DFT results

C1 Fe1 O2 Sr1 (space group P4/mmm) was studied in DFT-PBEsol, where its lattice constant a equals 3.988 angstrom, its unit cell dimension c equals 3.617 angstrom, its density equals 5.413 g/cm³, its average nearest-neighbor distance equals 2.059 angstrom, its shortest O–neighbor distance in the first coordination shell equals 1.994 angstrom and its longest O bond length in the first coordination shell equals 1.994 angstrom.